Simulation summary

hexagonal BaFe2Al9 (P6/mmm), (0001)-plane biaxial strain: -1.5%, cell clamped out of plane; DFT (PBE); E_strained − E_unstrained: 5.127 meV/atom; mean in-plane normal stress in the tension-positive convention: -3.115 GPa
monoclinic Co2Au2In3Al3 (Pm), -2.4% (001) biaxial strain; DFT-LDA; E_strained − E_unstrained: 11.09 meV/atom; mean in-plane normal stress in the tension-positive convention: -4.256 GPa
Ti5C2N3 (I4/mmm), +3% uniaxial strain along [001], other dimensions held; PET-OMat-S (machine-learned potential); E_strained − E_unstrained: 12.38 meV/atom; applied uniaxial stress (σ > 0 for tension): 12.67 GPa
C15 LuAl2, -0.75% (001) biaxial strain; PET-MAD-S 1.6 (machine-learned potential); E_strained − E_unstrained: 1.448 meV/atom; mean in-plane normal stress in the tension-positive convention: -1.577 GPa
kotoite (Mg3B2O6), (010)-plane biaxial strain: +1.5%, cell clamped out of plane; PET-MAD-S 1.6 (machine-learned potential); E_strained − E_unstrained: 4.458 meV/atom; mean in-plane normal stress in the tension-positive convention: 4.962 GPa
rhombohedral PbSi7C8 (R3m), -1% (0001) biaxial strain; PET-OMat-S (machine-learned potential); E_strained − E_unstrained: 3.466 meV/atom; mean in-plane normal stress in the tension-positive convention: -4.944 GPa
trigonal MgZn3O4 (P3m1), (0001)-plane biaxial strain: -3.6%, cell clamped out of plane; rigid-ion Morse (force field); E_strained − E_unstrained: 35.17 meV/atom; mean in-plane normal stress in the tension-positive convention: -14.51 GPa
Ga6AlP2As5 (Cm), +0.5% uniaxial strain along [100]; SevenNet-l3i5 (machine-learned potential); E_strained − E_unstrained: 0.116 meV/atom; applied uniaxial stress (σ > 0 for tension): 0.329 GPa
CdHgS2 (P3m1), +0.8% biaxial strain in the (10-10) plane; PET-MAD-S 1.6 (machine-learned potential); E_strained − E_unstrained: 0.737 meV/atom; mean in-plane normal stress in the tension-positive convention: 0.567 GPa
Ba3Ti2SnO9 (Cmmm), +1.12% shear strain between [010] and [100]; rigid-ion Morse (force field); E_strained − E_unstrained: 0.292 meV/atom; τ: 0.632 GPa
monoclinic HfZr2TiO8 (P2/m), (001)-plane biaxial strain: +2%, cell clamped out of plane; DFT (PBEsol); E_strained − E_unstrained: 14.94 meV/atom; mean in-plane normal stress in the tension-positive convention: 9.536 GPa
Hf3TiN4 (Pm-3m), +2.4% uniaxial strain along [111], other dimensions held; CHGNet 0.3.0 (machine-learned potential); E_strained − E_unstrained: 5.965 meV/atom; applied uniaxial stress (σ > 0 for tension): 7.008 GPa
trigonal MgZnO2 (P3m1), under +3% shear between [1-100] and [11-20]; rigid-ion Morse (force field); E_strained − E_unstrained: 1.071 meV/atom; τ: 0.969 GPa
Mg2CdZnSe4 (Pm), -2% uniaxial strain along [100]; PET-MAD-S 1.6 (machine-learned potential); E_strained − E_unstrained: 2.155 meV/atom; applied uniaxial stress (σ > 0 for tension): -1.307 GPa
zirconium diselenide, 2D sheet, +3% in-plane uniaxial strain perpendicular to the shortest lattice vector; PET-MAD-S 1.6+D3(BJ) (machine-learned potential); E_strained − E_unstrained: 7.677 meV/atom; uniaxial stress (tension positive): 1.948 N/m
trigonal HfZrSe4 (P-3m1), +2.25% (0001) biaxial strain; PBE+D3(BJ); E_strained − E_unstrained: 9.937 meV/atom; mean in-plane normal stress in the tension-positive convention: 2.842 GPa
wurtzite copper(I) chloride (P6_3mc), +1% strain applied along the [1-100] axis; PW91; E_strained − E_unstrained: 0.144 meV/atom; applied uniaxial stress (σ > 0 for tension): 0.303 GPa
tetragonal LaMnAu2 (P4/mmm), (001)-plane biaxial strain: +2%, cell clamped out of plane; PET-OMat-S (machine-learned potential); E_strained − E_unstrained: 7.465 meV/atom; mean in-plane normal stress in the tension-positive convention: 2.668 GPa
trigonal W2SSe3 (P3m1), -1.5% strain applied along the [1-100] axis; PET-OMat-S+D3(BJ) (machine-learned potential); E_strained − E_unstrained: 2.637 meV/atom; applied uniaxial stress (σ > 0 for tension): -2.943 GPa
monoclinic In8P3As2Sb3 (Pm), (100)-plane biaxial strain: +3%, cell clamped out of plane; SevenNet-0 (machine-learned potential); E_strained − E_unstrained: 14.78 meV/atom; mean in-plane normal stress in the tension-positive convention: 2.405 GPa
TiCoNiSi6 (P3m1), +1% uniaxial strain along [1-100]; SevenNet-0 (machine-learned potential); E_strained − E_unstrained: 0.384 meV/atom; applied uniaxial stress (σ > 0 for tension): 0.863 GPa
trigonal CdZn2S2Te (P3m1), -1% (11-20) biaxial strain; Stillinger-Weber (force field); E_strained − E_unstrained: 2.123 meV/atom; mean in-plane normal stress in the tension-positive convention: -1.424 GPa
HfZr3O8 (Pmm2), +2.4% biaxial strain in the (100) plane; r2SCAN meta-GGA; E_strained − E_unstrained: 10.12 meV/atom; mean in-plane normal stress in the tension-positive convention: 5.894 GPa
cubic BaSrZr2O6 (Fm-3m), +1.6% (111) biaxial strain; rigid-ion Morse (force field); E_strained − E_unstrained: 6.727 meV/atom; mean in-plane normal stress in the tension-positive convention: 4.553 GPa
cubic spinel germanium nitride, (001)-plane biaxial strain: +1.5%, cell clamped out of plane; r2SCAN meta-GGA; E_strained − E_unstrained: 7.609 meV/atom; mean in-plane normal stress in the tension-positive convention: 7.903 GPa
monoclinic Hf3Ti5Si8 (Pm), +1% (001) biaxial strain; DFT (PBE); E_strained − E_unstrained: 2.780 meV/atom; mean in-plane normal stress in the tension-positive convention: 2.979 GPa
La2GeBr2, 2D sheet, under an in-plane biaxial strain of +0.8%; r2SCAN meta-GGA; E_strained − E_unstrained: 0.960 meV/atom; avg. in-plane σ2D (tension > 0): 0.625 N/m
hexagonal tungsten disulfide (P6_3/mmc), +1% (0001) biaxial strain; GFN1-xTB (tight binding); E_strained − E_unstrained: 2.479 meV/atom; mean in-plane normal stress in the tension-positive convention: 2.294 GPa
orthorhombic silicon carbide (Amm2), (001)-plane biaxial strain: +3%, cell clamped out of plane; DFT (PBEsol); E_strained − E_unstrained: 26.12 meV/atom; mean in-plane normal stress in the tension-positive convention: 12.12 GPa
wurtzite GaP (P63mc), +3% biaxial strain in the (0001) plane; DFT (PBE); E_strained − E_unstrained: 19.77 meV/atom; mean in-plane normal stress in the tension-positive convention: 4.921 GPa
tetragonal lanthanum copper oxysulfide (P4/nmm), +1% (001) biaxial strain; PET-OMAD-S (machine-learned potential); E_strained − E_unstrained: 1.360 meV/atom; mean in-plane normal stress in the tension-positive convention: 1.395 GPa
trigonal MgCdZnO3 (P3m1), (11-20)-plane biaxial strain: +2%, cell clamped out of plane; SevenNet-0 (machine-learned potential); E_strained − E_unstrained: 9.534 meV/atom; mean in-plane normal stress in the tension-positive convention: 6.544 GPa